Simulation summary

Ba₄Sr₃Ca₄ intermetallic (space group C2/m, no. 12); DFT-r2SCAN; electronic density of states at the Fermi level N(EF): 0.96 per eV per atom
Tl₂CuHgBr₅ (thallium copper mercury bromide) (space group Cmc2₁, no. 36); r2SCAN+rVV10; closest Cu–Br contact distance: 2.37 Å; closest Hg–Br contact distance: 2.73 Å; closest Tl–Br contact distance: 3.20 Å
Ti₃PdC (titanium palladium carbide) (space group Cmcm, no. 63); DFT-r2SCAN; closest Ti–C contact distance: 2.10 Å; closest Ti–Pd contact distance: 2.66 Å
FeCoAs4 (space group P2/m); DFT-r2SCAN; electronic density of states at the Fermi level N(EF): 0.12 per eV per atom
Ca₂Cu₃In intermetallic (space group Fmmm, no. 69); DFT-r2SCAN; ε″ (interband, 3 eV): 6.1; ε″ (interband, 5 eV): 3.7
SrZrP₂ (strontium zirconium phosphide) (space group R3m, no. 160); DFT-r2SCAN; V/N: 23.4 Å³/atom
FeRh₂Pt₅ intermetallic (space group Fmmm, no. 69); DFT-r2SCAN; partial DOS of Fe 3d states at EF per eV and Fe atom: 0.57; partial DOS of Rh 4d states at EF per eV and Rh atom: 1.36; partial DOS of Pt 5d states at EF per eV and Pt atom: 0.82
PbNiS₂O₈ (space group C2/m, no. 12); r2SCAN+U; closest S–O contact distance: 1.45 Å; closest Ni–O contact distance: 2.01 Å; closest Pb–O contact distance: 2.60 Å
BiGeTe₃ (space group P2₁/m, no. 11); r2SCAN+rVV10; V/N: 31.6 Å³/atom
Mg₁₄FeVO₁₆ (magnesium iron vanadium oxide) (space group Pmmm, no. 47); r2SCAN+U; maximum spin moment within an atomic sphere: 3.40 μB
MgHg2Cd2Se5 (space group I-4m2); r2SCAN with spin–orbit coupling; VB split-off energy: 0.25 eV; SOC-induced valence-band spin splitting: 2 meV; spin-splitting parameter α of the valence band: 0.30 eV Å; SOC-induced conduction-band spin splitting: 0.00 meV; k-linear conduction-band spin-splitting coefficient: 0.08 eV Å
Cr₂FeNi intermetallic (space group Pmmm, no. 47), 57Fe Mössbauer effect; DFT-r2SCAN; Fe isomer shift relative to α-Fe: -0.08 mm/s; iron quadrupole splitting Δ: 0.14 mm/s; zz component of the Fe electric-field-gradient tensor in its principal axis system: 0.81 ×10²¹ V/m²; (Vxx − Vyy)/Vzz at the Fe site: 0.17; sphere-integrated spin moment of Fe: 2.98 μB
C₁₃H₁₄BrNO₃ (space group C2, no. 5); r2SCAN+rVV10; N 2p electron count per atom (filled states): 3.5; occupied N 2p band center relative to the valence band maximum: -4.78 eV; Br 4p electron count per atom (filled states): 5.1; occupied Br 4p band center relative to the valence band maximum: -1.43 eV
TiRu₅Ga₄ intermetallic (space group P4/mmm, no. 123); DFT-r2SCAN; mean Bader effective charge QB of Ti: 1.48 e; mean Bader effective charge QB of Ru: -0.71 e; mean Bader effective charge QB of Ga: 0.52 e
Sr2LaSi6 (space group P6/mmm); DFT-r2SCAN; lightness in the CIE L*a*b* color space: 80; CIELAB red-green coordinate a*: 4; CIE 1976 b* coordinate: 20; CIELAB chroma C*: 20
Sc₅Pd₆In intermetallic (space group Immm, no. 71); DFT-r2SCAN; bulk resistivity times mean free path along the axis where the product is largest: 16.4 ×10⁻¹⁶ Ω m²